Calculated properties

Li4NiPdAs4 (space group C2/m, monoclinic), -0.5% (001) biaxial strain by PBEsol -> electronic DOS in a window of about ±0.2 eV centered on the Fermi energy 0.195 states/eV per atom, E_strain 0.387 meV/atom, avg. in-plane stress (+ = tension) -0.600 GPa
Ta2WMo2C5 (space group P3m1, trigonal), +2% (0001) biaxial strain by PBEsol -> electronic DOS in a window of about ±0.2 eV centered on the Fermi energy 0.419 states/eV per atom, E_strain 18.02 meV/atom, avg. in-plane stress (+ = tension) 13.98 GPa
AgCu2Sn (space group Amm2), -1% biaxial strain in the (100) plane by PBEsol -> electronic DOS in a window of about ±0.2 eV centered on the Fermi energy 0.261 states/eV per atom, E_strain 1.533 meV/atom, avg. in-plane stress (+ = tension) -1.392 GPa
LaGa2 (space group P6/mmm) by PBE -> electronic DOS in a window of about ±0.2 eV centered on the Fermi energy 0.534 states/eV per atom, avg. Fermi velocity v_F 4.763 10⁵ m/s
ZrTa2C3 (space group P-3m1, trigonal) by PBEsol -> electronic DOS in a window of about ±0.2 eV centered on the Fermi energy 0.288 states/eV per atom
RuAl2B6 (space group R-3m, rhombohedral) by PBE -> electronic DOS in a window of about ±0.2 eV centered on the Fermi energy 0.446 states/eV per atom
W3Ti2Si4 (space group C2/m, monoclinic), constrained to the W3Zr2Si4 lattice by PBE -> electronic DOS in a window of about ±0.2 eV centered on the Fermi energy 0.593 states/eV per atom
AgSbSe2 (space group P4/mmm, tetragonal) by LDA -> electronic DOS in a window of about ±0.2 eV centered on the Fermi energy 0.296 states/eV per atom
Ta3Nb3Sn2 (space group R32, rhombohedral), constrained to the Ta3Nb3Ge2 lattice by LDA -> electronic DOS in a window of about ±0.2 eV centered on the Fermi energy 1.251 states/eV per atom
Sb2TiFeO6 (space group Pmm2) by LAK (remark: not the ground state) -> electronic DOS in a window of about ±0.2 eV centered on the Fermi energy 0.146 states/eV per atom, spin polarization near E_F -80.47 %, maximum spin magnetic moment on a single atom 3.605 μ_B
Ti4Si3Ge (space group P2/m), +1.6% uniaxial strain along [001], other dimensions held by PBE -> electronic DOS in a window of about ±0.2 eV centered on the Fermi energy 0.519 states/eV per atom
IrCu (space group P-6m2) by PBEsol -> electronic DOS in a window of about ±0.2 eV centered on the Fermi energy 1.205 states/eV per atom, avg. Fermi velocity v_F 3.083 10⁵ m/s
ReMoSe4, sheet by PBE -> electronic DOS in a window of about ±0.2 eV centered on the Fermi energy 0.477 states/eV per atom
Pt2PdNiSi4 (space group Pm), -1% uniaxial strain along [001] by PBE -> electronic DOS in a window of about ±0.2 eV centered on the Fermi energy 0.289 states/eV per atom, E_strain 0.610 meV/atom, uniaxial stress σ (positive in tension) -1.544 GPa
TaS2, two-dimensional crystal, isotropic in-plane strain of +2.4% by PW91 -> electronic DOS in a window of about ±0.2 eV centered on the Fermi energy 0.824 states/eV per atom, E_strain 17.26 meV/atom, average in-plane stress σ_2D (+ tensile, − compressive) 3.439 N/m
SnReS4 (space group P3m1), at 1.5 GPa by LDA -> electronic DOS in a window of about ±0.2 eV centered on the Fermi energy 0.499 states/eV per atom, spin polarization near E_F 56.59 %, maximum spin magnetic moment on a single atom 0.658 μ_B